DFT results

monoclinic AlGa2Li3S6 [C2/m, #12] was studied in WC, where its volume per atom equals 16.3 Å³/atom.